Crystal; Symmetry; Method; Remark; Result
ordered InP0.5As0.5; I-42d; GGA-PBE; doubtful; "VRH shear modulus G 26.31 GPa; VRH Young's modulus 67.82 GPa; stiffness matrix element C11 76.95 GPa; stiffness matrix element C12 41.63 GPa; stiffness matrix element C13 42.02 GPa; stiffness matrix element C33 76.88 GPa"
L12 Pd3Pt; -; GGA-PBE; -; "VRH shear modulus G 51.58 GPa; VRH Young's modulus 141.8 GPa; ΔE_mix vs. Fm-3m Pt and Fm-3m Pd -22.94 meV atom⁻¹; Poisson's ratio ν_H in the Hill approximation 0.375; longitudinal wave velocity of the polycrystalline aggregate 4.303 km s⁻¹; polycrystalline transverse sound velocity 1.924 km s⁻¹"